DFT results

W4N3 (I4/mmm) was studied in r²SCAN, where its density of states within about 0.2 eV of the Fermi level equals 0.690 states/eV per atom.
rock-salt SiC (Fm-3m) was studied in SCAN, where its density of states within about 0.2 eV of the Fermi level equals 0.102 states/eV per atom and its energy relative to the P63mc structure equals 819.2 meV/atom.
Within rVV10, TiPtSi2 (Pmn2_1) is found to have a density of states within about 0.2 eV of the Fermi level of 0.453 states/eV per atom.
Within PBE, RuCoPtSi6 (Imm2) (-0.75% isotropic strain within the (100) plane) is found to have a density of states within about 0.2 eV of the Fermi level of 0.230 states/eV per atom, an energy relative to the unstrained cell of 1.482 meV/atom and a mean in-plane stress, positive in tension of -2.013 GPa.
Within PBE, Pd (under an applied pressure of 5 GPa) is found to have a density of states within about 0.2 eV of the Fermi level of 2.176 states/eV per atom, a mean Fermi velocity of 2.848 10⁵ m/s, a Drude plasma energy (mean over directions) of 7.242 eV and a resistivity times mean free path, ρλ (mean over directions) of 4.232 10⁻¹⁶ Ω m². When Pd (Fm-3m) at ambient pressure is measured, the plasma energy is 5.5 eV.
Tl2Zn3N2Te (P6/mmm) was studied in WC, where its density of states within about 0.2 eV of the Fermi level equals 0.101 states/eV per atom.
orthorhombic PtSi (Pnma) ((001)-plane biaxial strain: -3.6%, cell clamped out of plane) was studied in PBEsol, where its density of states within about 0.2 eV of the Fermi level equals 0.235 states/eV per atom, its energy relative to the unstrained cell equals 58.55 meV/atom and its mean in-plane stress, positive in tension equals -19.06 GPa.
Within PBEsol, Ag3Au3Sn2 (R3m) is found to have a density of states within about 0.2 eV of the Fermi level of 0.217 states/eV per atom.